First-principles data

TPSS predicts that ScAgCaN<sub>2</sub> (No. 160) has a N(E) within ~0.2 eV of E<sub>F</sub> of 0.530 states/eV per atom.
DFT (PBE) predicts that Ta<sub>3</sub>NbSi<sub>4</sub> (No. 25) has a N(E) within ~0.2 eV of E<sub>F</sub> of 0.352 states/eV per atom.